Computed values

Crystal  Symmetry  Method  Energy above the convex hull [meV per atom]  Cohesive energy per atom [eV atom⁻¹]  Mass per unit volume [g/cm³]  Spin-orbit-corrected formation energy per atom [eV atom⁻¹]
potassium thallium rhodium bromide (K2TlRhBr6)  R-3  r2SCAN+rVV10  43  3.06  4.50  -1.150